Within r²SCAN, Li4WO5 (P-1, No. 2) is found to have a lattice parameter a of 5.060 Å, a b of 5.094 Å and a cell parameter along the c axis of 7.704 Å.